Calculated properties

Calculations on Mo on Ta's site in Ta4N5 (I4/m) (rich limits set by the pure elements or spontaneous vacancies, ignoring other compounds) with optB86b-vdW on r2SCAN geometries (remark: not checked against measurements) yield a defect formation energy of dissolved Mo, Ta-rich chemical potentials, bulk Mo reference of 1.73 eV and a defect formation energy of dissolved Mo, N-rich chemical potentials, bulk Mo reference of -0.82 eV.
With r2SCAN+rVV10, we obtain for the etch step CH2F2(g) → CH2F (on 1 Cu) + F (on 1 Cu), with the surface's Cu-Cu and Cu-Cu formed (CH2F2 breaking its C-F bond) on bare Cu2O(111) (1.24 nm² cell) (remark: the saddle covers only a later part of the step; the surface is metastable, as it has a lower form) a zero-point vibrational energy (ZPVE) correction to the barrier height from the adsorbed state of -0.06 eV and a zero-point vibrational energy (ZPVE) contribution to the transition state energy relative to isolated reactants of -0.05 eV.
Calculations on O vacancy near the amorphous ZrO2/amorphous SiO2 interface (site in the amorphous ZrO2 film, 4.0 Å off interface 2, CN = 3 (Zr)) with r²SCAN (remark: one site in one model; a nearby site is lower; a lower state of another sort isn't counted; a lower structure may be missing; the same calculation in HSE06 missed its lab check) yield a +2/+1 CTL referenced to the VBM of amorphous ZrO2 of 2.15 eV.
With r²SCAN, we obtain for Au at a substitutional site adjacent to Ga at a substitutional site in diamond cubic silicon (Fd-3m, No. 227) (total magnetization (μB): 1 for q = -1, 0 for q = -2) (remark: one charge would lose its carrier to a band; such values missed their lab check) a structural relaxation energy of the q = -1 state from the atomic positions of the q = -2 state of 0.09 eV, a Huang–Rhys S of the final charge state -1 after a vertical transition at the geometry of charge state -2 of 5.9, a 1D effective phonon energy ħΩ, charge -1, -1/-2 CCD of 15 meV, a structural relaxation energy of the q = -2 state from the atomic positions of the q = -1 state of 0.11 eV, a Huang–Rhys S of the final charge state -2 after a vertical transition at the geometry of charge state -1 of 7.4 and a 1D effective phonon energy ħΩ, charge -2, -1/-2 CCD of 15 meV.